Calculated properties

DFT (PBEsol) gives InAl2P2As (P3m1) a V/N of 23 Å3/atom.
DFT (r2SCAN) predicts that Sc2C (P-3m1) (-0.5% equibiaxial strain in (0001)) has a V/N of 18 Å3/atom.
hybrid DFT (HSE06) predicts that Hf3NbN3 (R3m) has a V/N of 13 Å3/atom.
HISS predicts that InGa3Al4P8 (R3m) has a V/N of 21 Å3/atom.
hybrid DFT (HSE06) gives CuAlTe2 (I-42d) (-2.4% equibiaxial strain in (001)) a V/N of 27 Å3/atom.
vdW-DF3-opt1 predicts that Hf5Au (P4/mmm) has a V/N of 21 Å3/atom.
MACE-MPA-0 (machine-learned potential) predicts that CdHfN2 (R-3m) has a V/N of 13 Å3/atom.
hybrid DFT (HSE06) gives Si3Ge2Sn (P3m1) (uniaxially strained by -0.8% along [0001]) a V/N of 23 Å3/atom.
DFT (PBEsol) gives W4Nb3Mo (Cm) (+1.5% equibiaxial strain in (001)) a V/N of 16 Å3/atom.
DFT (PBEsol) gives Nb6Pt3Cu2Ni (C2/m) a V/N of 15 Å3/atom.
DFT (PBEsol) predicts that HfTa2W3C6 (P4mm) has a V/N of 11 Å3/atom.
hybrid DFT (HSE06) gives SnPb3C2Ge2 (Pmm2) a V/N of 24 Å3/atom.
DFT (PBEsol) gives AlTe (Fm-3m) (uniaxially strained by +1.5% along [001]) a V/N of 25 Å3/atom.
DFT (LDA) gives ZrZnGe2 (P4/nmm) a V/N of 16 Å3/atom.
DFT (r2SCAN) predicts that CdPb3Se3Te (R3m) has a V/N of 33 Å3/atom.
DFT (PBEsol) gives LiBa2CuAs2 (P-6m2) a V/N of 25 Å3/atom.